Simulation summary

Calculations on Ag$_2$AuSe$_4$V [P-42m] with hybrid DFT (HSE06) yield a mass density of 5.479 g/cm^3, a mean nearest-neighbour (NN) spacing of 2.447 Å, a unit cell dimension a of 6.297 Å, a unit-cell parameter c of 5.959 Å, a mean bond length at the Au site for 4-fold coordination of 2.552 Å and a mean bond length at the Ag site for 4-fold coordination of 2.609 Å. With DFT (r2SCAN), we obtain for La4AlGa3 [C2/m] a mass density of 6.430 g/cm^3, a mean nearest-neighbour (NN) spacing of 2.963 Å, a unit cell dimension a of 7.714 Å, a b-axis lattice constant of 9.277 Å, a unit-cell parameter c of 5.715 Å and a lattice angle β of the conventional cell of 90.36 degrees.